the reaction CH2OH* → CHOH* + H* on Si-terminated C54-TiSi2(111) was studied in rev-vdW-DF2 (remark: this method missed its lab check), where its activation barrier from the adsorbed reactant equals 0.86 eV. the H-transfer step from adsorbed CHCOH to the Ir(211) surface, CHCOH* → CCOH* + H* was studied in rev-vdW-DF2 (remark: this method missed its lab check), where its activation barrier from the adsorbed reactant equals 0.63 eV and its energy of the transition state relative to the gas-phase reactant equals -3.46 eV. the reaction Ti(N(CH3)2)* → Ti* + N(CH3)2* on Al-terminated Al3Ti(110) was studied in RPBE//rev-vdW-DF2 (remark: the program warned about an electronic state), where its activation barrier from the adsorbed reactant equals 0.87 eV. Al(N(CH3)3) dissociation to Al + N(CH3)3 (all species adsorbed on Cu(111)) was studied in optB88-vdW//rev-vdW-DF2 (remark: the same calculation in rev-vdW-DF2 missed its lab check), where its activation barrier from the adsorbed reactant equals 0.76 eV. Within r²SCAN+rVV10//rev-vdW-DF2, the elementary step SiCl2OH* → SiClOH* + Cl* on the Ru/Si-terminated (110) surface of RuSi in the CsCl structure type (remark: the same calculation in rev-vdW-DF2 missed its lab check) is found to have an activation barrier from the adsorbed reactant of 0.71 eV. cleavage of H from the cyclic adsorbate cyclo[C(C(C)(CH3))CHCHC(CH3)CHCH]*, leaving cyclo[C(C(C)(CH3))CHCHC(CH2)CHCH]* and H*, on Ru(0001) was studied in rev-vdW-DF2 (remark: this method missed its lab check), where its activation barrier from the adsorbed reactant equals 0.54 eV. Within r²SCAN+rVV10//rev-vdW-DF2, the surface reaction Al(CH3CH(CH2)CH3)2I(ads) → Al(CH3CH(CH2)CH3)I(ads) + CH3CH(CH2)CH3(ads) on γ-TiAl(110) with Al termination (remark: the same calculation in rev-vdW-DF2 missed its lab check; the slab's lower magnetic state isn't used) is found to have an activation barrier from the adsorbed reactant of 0.02 eV and an energy of the transition state relative to the gas-phase reactant of -1.65 eV. Within optB88-vdW//rev-vdW-DF2, the reaction SiF2I* → SiFI* + F* on Ni/Si-terminated NiSi(111) (remark: the same calculation in rev-vdW-DF2 missed its lab check) is found to have an activation barrier from the adsorbed reactant of 0.81 eV. CH2NH2(a) → CH2(a) + NH2(a) at the Si-terminated Mo3Si(110) surface was studied in rev-vdW-DF2 (remark: this method missed its lab check), where its activation barrier from the adsorbed reactant equals 1.23 eV. the reaction (Cp)* → cyclo[CCHCHCHCH]* + H* on Al/Co-terminated CoAl(110) was studied in RPBE//rev-vdW-DF2, where its activation barrier from the adsorbed reactant equals 0.66 eV. Within r²SCAN+rVV10//rev-vdW-DF2, the reaction TaCp(CO)2* → TaCp(CO)* + CO* on Si-terminated TaSi2(10-12) (remark: the same calculation in rev-vdW-DF2 missed its lab check; the surface itself rearranges; the barrier may be too low, as DFT didn't follow the whole path) is found to have an activation barrier from the adsorbed reactant of 0.64 eV. Within optB88-vdW//rev-vdW-DF2, the elementary step AlH(CH3)2F* + * → AlH(CH3)2* + F* on Al3Ta(110) with Al termination (remark: the same calculation in rev-vdW-DF2 missed its lab check) is found to have an activation barrier from the adsorbed reactant of 0.68 eV. Within rev-vdW-DF2, the elementary step CHCHCH* + * → CHCHC* + H* on RuAl(100) with Al termination (remark: this method missed its lab check) is found to have an activation barrier from the adsorbed reactant of 1.54 eV. Within RPBE//rev-vdW-DF2, scission of surface-bound CH2CO into surface-bound CH2 and CO on Rh(111) is found to have an activation barrier from the adsorbed reactant of 0.39 eV and an energy of the transition state relative to the gas-phase reactant of -0.42 eV. Within optB88-vdW//rev-vdW-DF2, the ligand-loss step on N/Ti-terminated TiN(100) (Ti(CH3CH(CH3)O)(NH3)* → Ti(NH3)* + CH3CH(CH3)O*) (remark: the same calculation in rev-vdW-DF2 missed its lab check; the top lies below the separated reactants or products) is found to have an activation barrier from the adsorbed reactant of 1.06 eV. the dissociation of Ta(NH3)F4* into Ta(NH3)F3* and F* on N-terminated ε-TaN(10-11) was studied in rev-vdW-DF2 (remark: this method missed its lab check; the barrier may be too low, as DFT didn't follow the whole path), where its activation barrier from the adsorbed reactant equals 0.23 eV.